Calculated properties

Formula  Space group  Functional  Remark  Result
triclinic Ca2PtGeP4  P1  r2SCAN  -  volume 21.0 Å³ per atom
orthorhombic SrMnSiO5  Pnma  r²SCAN+U  the magnetic order is undecided  net magnetic moment 0.38 μB per atom